First-principles data

At the r2SCAN level, a neutral interstitial hydrogen atom (H_{i}) in stishovite (SiO2) (supercell of 24 atoms) shows a maximum host-atom displacement of 0.174 Å.
At the PBEsol level, a neutral oxygen vacancy (VO) (site 5 of 10) in ordered MgAl0.5In0.5PO5 (P21) (supercell of 32 atoms) shows a maximum host-atom displacement of 0.265 Å.
According to PBEsol, a neutral native titanium interstitial (Ti_{i}) in Ti3PtSi4 (Pm) (supercell of 32 atoms) has a maximum host-atom displacement of 2.144 Å.
At the PBEsol level, a neutral Mg interstitial in Mg2Zn4Se3Te3 (P3m1) (36-atom cell) shows a maximum host-atom displacement of 2.702 Å.